Computed values

* diamond cubic Si in Fd-3m, S on Si's site next to interstitial Ni, net spin 1 μB at charge +1 and 0 μB at charge 0, in a metastable form at charge +1: HISS + one-dimensional multiphonon theory with HSE06 coupling (remark: it has rearranged away from the named sites; from an extrapolated curve; depends on where the coupling is taken; such values missed their lab check badly, and real capture can be far faster) σp (direct multiphonon, 300 K, q = 0) 1.4e-22 cm²
* reaction Ta(N(CH3)2)2(NH2)* + H* → Ta(N(CH3)2)(NH2)* + HN(CH3)2* on N-terminated ε-TaN(10-11): optB88-vdW//rev-vdW-DF2 (remark: the same calculation in rev-vdW-DF2 missed its lab check; the saddle is only one stage's, and another may be higher; DFT didn't follow the whole path) energy barrier measured from the isolated adsorbed reactants 2.39 eV
* oxygen-vacancy–nitrogen complex near the interface of an amorphous Al₂O₃ film on amorphous InGaZnO₄, 1.4 Å into the amorphous Al2O3 from interface 2: HISS (remark: one site in one model; not checked against measurements) energy gain on capture of a free N atom (positive if bound) without change of the charge state +1 4.00 eV, energy gain on capture of a free N atom (positive if bound) without change of the charge state 0 6.26 eV
* a-HfO₂ (6.7 OH/nm²), surface Hf atom (bonded to 6 O, and to N of the adsorbate; 1.4 Å below the adsorbate-free surface's top heavy atom) beside intact adsorbed HfCp(NMe2)3, coverage 0.84 per nm²: PBEsol ΔSCF on r²SCAN+rVV10 geometries (remark: its lab check passed, but had no case like this; one small patch, and a learned potential made the glass; its calibration, in a metal, may not carry over; at best metastable, as a reacted form is lower; a bond of the surface opens; less sure for a transition metal in a compound) Hf 4f7/2 core-level binding energy (CLBE, from the surface's pre-adsorption vacuum level, aligned to one measured peak) 20.62 eV
* non-crystalline Ga₂O₃, Ga atom (bonded to 5 O at 1.85 to 2.02 Å) (the 3rd highest in coupling of 3 such), defect-free, quenched sample 2: r²SCAN (remark: such values missed their lab check; a learned potential made the glass) nuclear quadrupole coupling constant C_Q of ⁷¹Ga -15.4 MHz, asymmetry parameter η of the electric field gradient tensor 0.17
* reaction Ru(CH2CHCHCH2)(PhEt)* → Ru(cyclo[C(CHCH3)CHCHCHCHCH])(CH2CHCHCH2)* + H* on Ru(0001) precovered with 1.3 PhEt per nm², 1.59 nm² cell, PhEt: ethylbenzene: r²SCAN+rVV10//rev-vdW-DF2 (remark: the same calculation in rev-vdW-DF2 missed its lab check on clean surfaces' barriers) activation energy from the adsorbed reactant 0.40 eV, saddle-point energy with respect to the gaseous reactant -2.62 eV, ETS(covered) − ETS(clean), both relative to the gas phase 0.83 eV
* H₂O* → OH* + H* on O-precovered, Si-terminated tetragonal MoSi₂(112) (12.1 O/nm²), 1.24 nm² cell: rev-vdW-DF2 (remark: this method missed its lab check on clean surfaces' barriers; the layer has a lower arrangement that the search missed; the surface itself rearranges; may include a further rebuilding of the surface) ETS(covered) − ETS(clean), both relative to the gas phase -0.52 eV
* aqueous cleavage of the Si-N bond of Si(NH2)3-N(SiH3)2 (a cluster model of silicon nitride) by NH2OH (by its O), 3 further explicit waters, etchant at 1 mol/L, associative path: PBE0-D3(BJ)/SMD//B3LYP-D4 (remark: this method missed its lab check; the change with temperature is unreliable; ωB97M-V's Si-N barriers are far below those from measured etch rates) log10 of the Eyring rate constant per bond (s⁻¹) at 80 °C and 1 M etchant 1.3
* clean (110) facet of W, CF3COOH adsorbed, 1.13 nm² cell: r²SCAN+rVV10 molecular adsorption energy (negative if bound) -2.51 eV
* gas-phase dissociative ionization e⁻ + Mo(OMe) → Mo + OCH3⁺ (rearranged) + 2 e⁻: ωB97M-V//ωB97X-D3(BJ) (remark: not checked against measurements) thermochemical onset at 0 K 10.19 eV
* V_O with added F near the a-SiO₂/a-InGaZnO₄ interface (model 2), 0.5 Å into the amorphous SiO2 from interface 2: HISS (remark: one site in one model; shallow levels aren't counted; includes a wider rearrangement of the stack) stable charge state q for any EF in the a-InGaZnO₄ gap 1 e
* low-density amorphous structure of InGaZnO₄ at 5.24 grams per cubic centimetre, O atom (bonded to 2 Ga and 1 Zn; to 1 In and 2 Ga without the defect; 1.95 Å from the defect) at an O vacancy (charge +2; the missing O was bonded to 2 Ga and 1 Zn; nearest metals Zn at 1.7 Å, Ga at 2.6 Å, Ga at 2.8 Å, Ga at 3.6 Å and Ga at 3.7 Å): LAK on r²SCAN geometries (remark: such values missed their lab check; a learned potential made the glass; includes a lasting rearrangement of the glass) ¹⁷O quadrupole coupling C_Q (eQV_zz/h) 5.65 MHz
* adsorbed C atom on the Rh(110) surface, 1.6 C atoms/nm², most stable site: BEEF-vdW on rescaled rev-vdW-DF2 geometries (remark: the same calculation in rev-vdW-DF2 missed its lab check on pure metals) Ead for CH₄(g) → C(ad) + 2 H₂(g) (Ead < 0 exothermic) 1.29 eV
* bare Cu(111), reaction RuO4 → RuO3* + O* at a full inhibitor layer of pivalic acid (bound by tBuCOOH → C5H9O2* + ½ H2; 3.4 per nm²), less one molecule per cell,, 1.48 nm² cell, gas at 10 Pa: transition-state theory on rev-vdW-DF2//r²SCAN+rVV10 (remark: not checked against measurements; the inhibitors move aside, over an unknown barrier; the product can fall back, so it assumes a further step that takes 1 s; with estimated vibrations) log10 of the net rate per site in s⁻¹ at 150 °C, ignoring competing reactions -8.3, log10 of the net rate per site in s⁻¹ at 250 °C, ignoring competing reactions -6.6, log10 of the net rate per site in s⁻¹ at 350 °C, ignoring competing reactions -5.4
* α-quartz SiO₂(0001) with 9.7 geminal OH groups per nm², etch step (*O)2SiF2 + HF(g) + HF(g) → (*O)SiF3 + *OH + HF(g) (HF breaking the Si-O back bond, with a second HF as the proton's relay), 1.44 nm² cell: r²SCAN+rVV10 (remark: the saddle covers only a later part of the step) interatomic Si-F distance in the activated complex (bond made by the reaction) 1.69 Å, interatomic F-H distance in the activated complex (bond made by the reaction) 0.94 Å, interatomic O-H distance in the activated complex (bond made by the reaction) 1.02 Å, F–H distance at the saddle point, shorter of two bonds broken by the reaction 1.63 Å, F–H distance at the saddle point, longer of two bonds broken by the reaction 2.87 Å, Si-O separation at the saddle point (bond broken in the reaction) 1.89 Å
* Cl-terminated Si₀.₅Ge₀.₅(100)-(2×1) (one Cl per dimer atom) after adsorption of 6.5 O atoms/nm², removal of one surface atom as GeCl(g), 1.23 nm² cell: r²SCAN+rVV10 (remark: not checked against measurements; a rebuilt layer, which a real surface needn't reach; an upper bound; one random arrangement of the alloy) minimum removal energy over the sites sampled, any ligands coming from the surface 2.31 eV
* gaseous FeO, name: iron monoxide: r²SCAN-D4//ωB97X-D3(BJ) (remark: not checked against measurements) E(neutral) − E(anion) with both at the neutral equilibrium geometry 1.34 eV, EA_ad 1.38 eV, E(neutral) − E(anion) at the anion's equilibrium geometry 1.43 eV
* Al on W's site in amorphous W64B20N16, mean over sites: RPBE on r²SCAN geometries (remark: not checked against measurements; a learned potential made the glass; other atoms move most in some hops; some hops don't start from their lowest state; sites were chosen for an easy hop of the host's atom) energy barrier for hopping into an adjacent W vacancy 0.07 eV, difference in vacancy-mediated diffusion activation energy from W self-diffusion, taken as barrier difference less vacancy binding energy -0.82 eV
* β-Si₃N₄(0001) with 6.0 surface NH₂ and 6.0 surface NH species per square nanometre, reaction Mo(CO)6 → Mo(CO)5* + CO (neutral ligand's displacement), 1.50 nm² cell: transition-state theory on r²SCAN+rVV10 (remark: not checked against measurements) log10 r (r in s⁻¹ per free site), from the gas phase at 1 Torr and 100 °C -12.5, log10 r (r in s⁻¹ per free site), from the gas phase at 1 Torr and 200 °C -9.6, log10 r (r in s⁻¹ per free site), from the gas phase at 1 Torr and 300 °C -7.7, log10 r (r in s⁻¹ per free site), from the gas phase at 1 Torr and 400 °C -6.4, lg(k/s⁻¹), adsorbed state → TS, at 100 °C -5.8, lg(k/s⁻¹), adsorbed state → TS, at 200 °C -1.9
* LiO₃Ta in R3c, LiNbO3-type structure, in shear on (0001) along [-1100], other stresses relaxed: RPBE τ_true(γ = 12.1%) 6.88 GPa, τ_true(γ = 14%) 6.76 GPa
* the gas-phase ligand exchange RhF6 + BH3 → RhHF5 + BH2F: r²SCAN-D4//ωB97X-D3(BJ) (remark: not checked against measurements; a species has a lower, rearranged form) ΔrH(298 K) -169.3 kJ/mol
* bare Ir(111), inhibitor layer of aniline (bound by aniline → aniline*), 1.59 nm² cell: RPBE//r²SCAN+rVV10 (remark: r2SCAN+rVV10 missed its lab check on layers' densities and losses; one more molecule would fit) saturation density of molecules, until sites are exhausted or further molecules bind over 1.1 eV more weakly than the first 1.3 molecules per nm²
* a-Ta₂O₅ (4.7 OH/nm²), reaction O-H* + MoO2Br2 → O-MoO2Br* + HBr, 1.27 nm² cell, gas at 10 Pa: transition-state theory on r²SCAN+rVV10 (remark: this method missed its lab check on sticking probabilities; a lower path may exist; one patch of a glass that a learned potential made; the product isn't quite the equation's; the slab has a lower form; with estimated vibrations) log10 of the back-reaction rate constant in s⁻¹ at 250 °C 11.2
* rutile TiO2 with 1 Hf for Ti in 8 formula units, (101) film clamped to the lattice of MoO2, space group P1, the ideal rutile cell's axes, single domain at 0 K and fixed strain: r²SCAN+rVV10 with PBEsol's Born charges and ε∞ (remark: this method missed its lab check; for one orientation of the dopants; the cell is polar, so this may be a frozen ferroelectric's response; undoped rutile TiO2 comes out much too soft) avg. static dielectric constant κ 133, out-of-plane static dielectric constant 148, static κ along the a axis 97.4, static relative permittivity along the b axis 130, static relative permittivity along the c axis 171
* wurtzite AlN(0001) thin film sandwiched between MoSi₂(110) electrodes under short-circuit conditions, 8 cation planes thick, tetragonal MoSi2 strained to fit the film, abrupt single-domain model, polarized from bottom to top, with one N moved from the film's outermost layer into the electrode at the top interface, one per 75 Å², neutral cell, planes counted from the interface that the polarization points away from: r²SCAN+rVV10 (remark: not checked against measurements; an electrode reconstructed) local density of states at the Fermi energy in cation plane 7 0.0038 per eV per cation, local density of states at the Fermi energy in cation plane 8 0.022 per eV per cation
* reaction MoH(NH2)Cp2* → Mo(NH2)Cp2* + H* on Mo/N-terminated β-Mo2N(001): rev-vdW-DF2 (remark: this method missed its lab check) activation energy from the adsorbed reactant 0.46 eV
* neutral Ge–Si bond hydrolysis in GeH₂(OH)–SiH₃ (SiGe cluster model) in water, 3 further explicit waters, in pure water, direct path with no adduct: PBE0-D3(BJ)/SMD//B3LYP-D4 (remark: this method missed its lab check; the change with temperature is unreliable; ωB97M-V's barriers for Ge and SiGe are far above those from measured etch rates) log10 k (Eyring, per bond, k in s⁻¹, 80 °C, pure water) -12.3, log10 k (Eyring, per bond, k in s⁻¹, 160 °C, pure water) -9.1
* 8-formula-unit CaTiO₃ perovskite supercell with 1 Sn substituted for Ti, stress-free, space group P1, pseudocubic axes a ≤ b ≤ c: GGA-PBEsol (remark: not checked against measurements; functionals disagree on how polar it is; includes local shifts around the defects) mean Ti polar displacement ⟨ua⟩ 0.001 Å, site-averaged Ti polar displacement δb 0.039 Å, average c-axis polar displacement of titanium atoms 0.042 Å
* a-In-Ga-O (In:Ga = 3:1) containing an O_i defect, at a site where it rests at charge 0 as a peroxide ion, with O bonded to In at 2.13 Å, In at 2.32 Å, In at 2.38 Å, and O bonded to In at 2.14 Å, In at 2.15 Å, Fermi level at the conduction band minimum, against ½O2: HISS (remark: a learned potential made the glass; not checked against measurements, and a related check on crystals missed; one site in one model) E_form, charge state 0 1.08 eV
* Al(CH3CH(CH2)CH3)2(iPr-amd) adsorbed on Al/Co-terminated CoAl(110), iPr-amd: N,N'-diisopropylacetamidinate: detailed balance with unit sticking on rev-vdW-DF2 (remark: this method missed its lab check on binding energies) log10 of the desorption rate constant in s⁻¹ at 200 °C 6.1, log10 of the desorption rate constant in s⁻¹ at 300 °C 8.9, log10 of the desorption rate constant in s⁻¹ at 400 °C 10.8
* thermal ALD of Mo on Mo(110) from MoHCp(CO)3, then O3, doses: 10 Pa for 2 s then 100 Pa for 10 s, with 5 s purges: a mean-field microkinetic model on rev-vdW-DF2 (worse than guessing on published processes) (remark: this model missed its lab check; the model has no sink for the precursor's carbon, so any that stays limits growth; no sign that the precursor is stable; saturation is unsure, as dense layers rebuild the surface; rests on which adsorbates are assumed to crowd each other; the precursor may go on decomposing, so the real window may end far lower; the film may be impure) maximum ALD window temperature in a 50–400 °C scan 400 °C
* wurtzite AlN alloyed with Ca and Si at 16.7% and 16.7% of the cation sites, respectively, (0001) film at +2% biaxial strain, one quasi-random Al32Ca8Si8N48 cell: r²SCAN (remark: not checked against measurements) √(C33^D/ρ) 9.50 km s⁻¹